| crystal | system | functional | remark | result |
|---|---|---|---|---|
| S vacancy in the near-interface region of amorphous SiO2 on a single MoS2 layer | 1.5 Å into the monolayer MoS2 from interface 2, at a site bonded to 3 Mo | TASK | one site in one model; a nearby site is lower; the defect moves or rebonds away from this site; not converged with the cell's size; a broken-symmetry spin state; the same calculation in HSE06 missed its lab check | E(0/-1) − Ev, 1L-MoS2 1.66 eV |
| O vacancy in the near-interface region of amorphous HfO2 on a single MoS2 layer | 1.1 Å into the amorphous HfO2 from interface 1, at a site bonded to 2 Hf | r²SCAN+rVV10 | one site in one model; one charge is only metastable; the defect moves or rebonds away from this site; not converged with the cell's size; a lower structure may be missing; the same calculation in HSE06 missed its lab check | E(+2/0) − Ev, 1L-MoS2 2.67 eV |
| single sulfur vacancy close to the hBN/1L MoS2 heterointerface | 1.5 Å into the monolayer MoS2 from interface 2, at a site bonded to 3 Mo | TASK | one site in one model; includes a wider rearrangement of the stack; not converged with the cell's size; a broken-symmetry spin state; the same calculation in HSE06 missed its lab check | E(0/-1) − Ev, 1L-MoS2 1.38 eV |